Crystal & Method & Activation entropy at 298 K and 1 bar relative to the separated reactants on the singlet surface [J/(mol K)] & ΔE$_{ZPE}$ (singlet TS minus separated reactants) [kJ mol⁻¹] \\
\hline
the gas-phase silylation Sn(N(CH3)2)4 + Si2H6 → Sn(N(CH3)2)3(SiH3) + SiH3N(CH3)2 & ωB97X-D3(BJ) & -210.9 & 16.5 \\